Simulation summary

## TiNi in P-6m2, at 7.5 GPa
MS2 results
electronic density of states near the Fermi level (within about 0.2 eV): 1.280 states/eV per atom
mean magnitude of the group velocity on the Fermi surface: 2.402 10⁵ m/s

## MoSSe in P-3m1, No. 164, +3% uniaxial strain parallel to [0001]
LDA results
atomic volume: 18.6 Å3/atom